DFT results

Within HSE06 ΔSCF on r2SCAN+rVV10 geometries, a surface O atom (bonded to H and 3 Mg, and to Mg of the adsorbate; 0.1 Å above the adsorbate-free surface's top heavy atom; one of 2 alike) beside the adsorbed product of the step O-Mg(C5H5)* + O3 → O-Mg(C5H5O3)* (earlier: MgCp2 binds at O-H and loses Cp as CpH) on hydroxylated (111) surface of MgO with a bridging OH coverage of 13.1 nm⁻² (1.09 nm⁻² coverage) (remark: its lab check passed, but had no case like this; the product may have lower forms) is found to have a core-level O 1s binding energy (from the vacuum level of the adsorbate-free surface, calibrated to one measured line) of 534.34 eV and a core-level O 1s binding-energy shift (relative to the substrate's own line) of 2.25 eV.